- As2AuCo2Ni [P-62m]: DFT (PBEsol) (remark: doubtful: it includes the strain energy of another functional's geometry) formation energy 0.15 eV/atom
- InN4Sr2Ta [C2/m]: PET-MAD-S 1.6+D3(BJ) (machine-learned potential) formation energy -0.97 eV/atom
- AlNaO4Si [P63]: DFT (PBEsol) formation energy -2.78 eV/atom; vs observed: AlNaO4Si (nepheline, P63): formation enthalpy -2088 kJ/mol (298 K)
- AlAu2 [P63/mmc]: DFT (LDA) (remark: doubtful: it includes the strain energy of another functional's geometry) formation energy -0.31 eV/atom; vs observed: AlAu2 (γ): formation enthalpy -104.7 kJ/mol
- PTa [P-6m2]: DFT (LDA) (remark: doubtful: it includes the strain energy of another functional's geometry) formation energy -1.02 eV/atom
- CrMoN2 [P-3m1]: DFT (PBEsol) (remark: doubtful: it includes the strain energy of another functional's geometry) formation energy -0.85 eV/atom
- Al3IrW [I4mm]: DFT (r2SCAN) formation energy -0.36 eV/atom
- AlAs4In3 [P3m1]: PW91 (remark: doubtful: it includes the strain energy of another functional's geometry) formation energy -0.28 eV/atom
- GaInS2 [P3m1]: PET-OMat-S+D3(BJ) (machine-learned potential) formation energy -0.64 eV/atom
- MoP3ReTa [Amm2]: optB88-vdW formation energy -0.53 eV/atom
- Hg3Mg2SeTe4 [R3m]: vdW-DF-cx formation energy -0.44 eV/atom
- InGaAl2P4 [P3m1], P3m1 order with 10% unlike pairs: DFT (PBE) (remark: doubtful: it includes the strain energy of another functional's geometry) formation energy -0.45 eV/atom
- HfZr2TiO8 [Pmm2]: SCAN (remark: doubtful: it includes the strain energy of another functional's geometry) formation energy -3.66 eV/atom
- HfNbO8Zr2 [P-4m2]: MACE-MPA-0 (machine-learned potential) formation energy -3.29 eV/atom
- Mn5Nb5Si6 [P31m]: DFT (r2SCAN) (remark: doubtful: it includes the strain energy of another functional's geometry) formation energy -0.44 eV/atom
- HPTe3 [R-3]: DFT (PBEsol) formation energy 0.29 eV/atom